Calculated properties

crystal  symmetry  case  functional  ionization potential (IP) [eV]
orthorhombic Ga<sub>3</sub>PAs<sub>2</sub>(010) surface  Imm2  6.0 Å thick  DFT-PBE  5.18
ScAl3N4  Cm  (010) surface, 4.8 Å film  DFT-PBEsol  4.85
orthorhombic CsSrCl<sub>3</sub>(110) surface  Cmcm  16.5 Å thick  DFT-PBEsol  6.69
tetragonal In<sub>3</sub>P<sub>2</sub>As(100) surface  I-4m2  4.2 Å thick  HSE06@PBE  5.56